Calculated properties

According to a mean-field microkinetic model on r²SCAN+rVV10//rev-vdW-DF2 (worse than guessing on published processes), thermal ALD of CoSi2 from sequential [Co(iPr-amd)2] and then SiH4 pulses on mixed Co/Si-terminated CoSi2(110) (doses: 10 Pa for 2 s then 100 Pa for 10 s, with 5 s purges, iPr-amd: N,N'-diisopropylacetamidinate) (remark: this model missed its lab check; the precursor already loosens a ligand as it lands; the model has no sink for the precursor's carbon, so any that stays limits growth; the precursor may be bound too weakly, as this method favours another spin; no growth of CoSi2, with solid Si3N4 favoured; that may be false, as this functional puts deposition too far uphill) has a net growth per cycle (GPC) of Co at 300 °C of 0.00 atoms/nm², a net growth per cycle (GPC) of Si at 300 °C of 0.00 atoms/nm², a net growth per cycle (GPC) of Co at 400 °C of 0.00 atoms/nm² and a net growth per cycle (GPC) of Si at 400 °C of 0.00 atoms/nm².